| Compound | Symmetry | System | Theory | Remark | Result |
|---|---|---|---|---|---|
| (10-17) Y8C3O surface | R-3m | terminated by 2 Y, with 2 Y, 2 C and 2 Y beneath | r2SCAN+rVV10 | - | work function 3.4 eV |
| (100) Zn3Al5 surface | P4/mmm | terminated by Al (out of Zn2Al2), with 2 Al (out of ZnAl3), ZnAl2 (out of Zn2Al2) and ZnAl3 beneath | r²SCAN | - | work function 4.1 eV |
| Mg2Ir3Sb | P-3m1 | - | r²SCAN | - | calculated band gap 0.0 eV |
| rhombohedral BaTiO3 | - | Al at the Ti position | r2SCAN with HSE06 band edges | - | zero phonon line (electron capture at charge 0) 3.18 eV; relaxation energy (electron capture at charge 0) 1.07 eV; mean phonon energy (electron capture at charge 0) 53 meV; lower bound on the Huang Rhys factor (electron capture at charge 0) 20.3; classical barrier to nonradiative capture (electron capture at charge 0) 1.04 eV; emission peak if radiative (electron capture at charge 0) 2.11 eV |
| YCr2SiC | Cmcm | (001) surface, ending in Cr over C | r²SCAN | - | work function 3.8 eV |
| C6H6CdN10O2S | P-1 | (102) surface, ending in N over C2H2N | r2SCAN+rVV10 | - | surface energy 0.4 J/m² |
| β-ThCl4 | - | Ta at the Th position, Δμ at the growth limit of lowest defect ΔH_f | r2SCAN+rVV10 with HSE06 band edges | - | formation energy with Fermi level in mid gap 1.67 eV |
| Zn(BF4)2 | C2/c | (110) surface, ending in F over B | r2SCAN+rVV10 | - | calculated gap at face 7.12 eV |
| Ge2SiAs3 | C2/m | H at an interstitial site, Δμ at the growth limit of lowest defect ΔH_f | r2SCAN+rVV10 with HSE06 band edges | - | formation energy with Fermi level at valence band top (charge +1) 1.23 eV; formation energy with Fermi level at valence band top (charge -1) 2.34 eV |
| monoclinic ZrO2 | - | Cl–Sc defect pair (Cl_{O}–Sc_{Zr}) | HSE | the host may rearrange around Cl_O–Sc_Zr(+4) | transition level above valence band (+4/+2) 0.29 eV; transition level below conduction band (+4/+2) 4.91 eV |
| α-TiNI | Pmmn | H at an interstitial site, reservoirs: phases into which the host would decompose | r2SCAN+rVV10 with HSE06 band edges | - | formation energy with Fermi level at valence band top (charge +1) 0.17 eV; formation energy with Fermi level at valence band top (charge 0) 0.71 eV |
| (-111) CuP15 surface | P-1 | P-terminated, with P, CuP, P, P and 6 P beneath | r2SCAN+rVV10 | - | outer atoms move out from slab middle (P) 0.04 Å |
| marcasite FeTe2 | Pnnm | (010) surface, ending in Te over Fe | r²SCAN | - | outer atoms move out from slab middle (Te) 0.07 Å |
| (110) KB5O7(OH)2·H2O surface | P2_1/c | H-terminated, with BO beneath, from the bulk band edges | HSE | - | electron affinity 0.1 eV |
| (100) perovskite SrIrO3 surface | Pnma | terminated by a half-occupied layer of Ir2O2, with Sr, 2 O, 2 O, Sr and Ir2O2 beneath | r²SCAN | - | surface energy 1.2 J/m² |
| (101) TbAu2Si2 surface | I4/mmm | Tb-terminated, with Au beneath | r²SCAN | - | work function 2.8 eV |
| (001) Sr2Cu2CoO2Se2 surface | I4/mmm | terminated by a half-occupied layer of Cu, with Se beneath | r²SCAN | - | moment within spheres of topmost atoms (Co) 2.38 μB |
| CoB | Pnma | neutral Co-site vacancy, Co-rich limit | r²SCAN | - | unrelaxed formation energy 1.69 eV; change of net moment 0.0 μB |
| YGe3 | Cmcm | neutral Y-site vacancy, Y-rich limit | r²SCAN | - | formation energy 4.3 eV |
| (010) Ni5Si surface | Cmmm | NiSi-terminated, with 2 Ni beneath and, on the other side, terminated by 2 Ni, with 2 Ni beneath | r²SCAN | - | mean surface energy 2.40 J/m²; mean tensile surface stress averaged over directions 3.1 N/m |
| SrCaF4 | R-3m | La on Ca's site, in the growth that favours it most | r2SCAN with HSE06 band edges | further charges may be stable | formation energy with Fermi level in mid gap -2.73 eV |
| GdVO3 | Pnma | (100) surface, ending in 2 O over Gd | r2SCAN+U | - | surface energy 1.5 J/m² |
| chalcopyrite BeSiN2 | - | Si-on-N antisite | HSE | - | transition level above valence band (0/-1) 3.63 eV; transition level below conduction band (0/-1) 1.23 eV |
| ZnAl2GeN4 | I-42m | - | r²SCAN | - | formation energy -1.0 eV per atom |
| In3AlN4 | Cm | (010) surface, ending in In3AlN4 over In3AlN4, from the bulk band edges | HSE | - | ionization potential 5.8 eV |
| Ca5As4P4 | C2/m | (010) surface, ending in Ca over CaAs2, from the bulk band edges | HSE | - | ionization potential 4.1 eV |
| ordered In0.875Al0.125As | F-43m | Si at the Al position, Δμ at the growth limit of lowest defect ΔH_f | r2SCAN+rVV10 with HSE06 band edges | - | formation energy with Fermi level at valence band top (charge +1) -0.13 eV; formation energy with Fermi level at valence band top (charge 0) 0.56 eV |
| clinobarylite (BaBe2Si2O7) | - | Al at the Si position | r2SCAN with HSE06 band edges | - | emission width at 300 K (electron capture at charge 0) 0.78 eV |
| Mg0.733Pt0.267S | Fm-3m | substitutionally disordered alloy | r²SCAN | The cell didn't keep the structure that is given, since its atoms lie 0.33 Å (rms) from their sites, so its values are those of a distorted form | mixing energy 56.1 meV/atom; interaction parameter 0.574 eV per shared site; density 4.69 g/cm³; volume above Vegard's law 5.6 % |
| (10-14) PbSnTe2 surface | R3m | Te-terminated, with Pb beneath, from the bulk band edges | HSE | - | ionization potential 4.0 eV |
| (011) RbTiBr3 surface | P-1 | RbBr-terminated, with 2 Br beneath | r2SCAN+U+rVV10 | - | moment within spheres of topmost atoms (Ti) 1.57 μB |
| kesterite Ag2ZnGeSe4 | - | Se-site vacancy | r2SCAN with HSE06 band edges | further charges may be stable | unpaired electrons (charge +2) 0.00; unpaired electrons (charge +1) 1; unpaired electrons (charge 0) 0.00 |